{"formula": "diamond cubic Si", "sg": "Fd-3m", "case": "Au on Si's site next to B on Si's site, charge 0, spin 1, about C1 symmetry, nucleus: Si with 3 Si at 2.34 to 2.38 Å and 1 Au at 2.48 Å, 4.06 Å from the atom with the most spin", "xc": "DD-PBE0 on HSE06 geometries", "remark": "the ground state is unsure; the isotropic part lacks core polarization", "isotropic ²⁹Si hyperfine coupling a [MHz]": -45.3, "axial ²⁹Si hyperfine coupling b (A∥ = a + 2b) [MHz]": -10.6}